First-principles data

DFT-r2SCAN predicts that cubic Mg6Cu16Si7 (Fm-3m, No. 225) has a net magnetization of 0.0 μ_B/atom. DFT-r2SCAN predicts that rhombohedral In2Zr8N9 (R-3m, No. 166) has a density ρ of 6.94 g/cm3, a decomposition energy (negative if stable) of 36 meV atom⁻¹, an energy of cohesion of 6.58 eV atom⁻¹ and a total density of states (TDOS) at E_F of 0.25 per eV per atom.